First-principles data

Compound & Symmetry & System & Functional & Remark & top zone-centre optical mode [cm⁻¹] \\
\hline
Pd-Ag-Ni-Sn compound PdAgNiSn₂ & P3m1, trigonal & - & HISS & without LO-TO splitting & 207 \\
ScGe & Cmcm & - & DFT (PBEsol) & without LO-TO splitting & 267 \\
FePt2Ni & P4/mmm & -0.5% biaxial strain in the (001) plane & EAM (force field) & without LO-TO splitting & 240 \\
copper tin telluride (Cu₂SnTe₃) & Imm2, orthorhombic & +1.6% biaxial (001) strain at constant perpendicular cell length & DFT (PBEsol) & without LO-TO splitting & 174 \\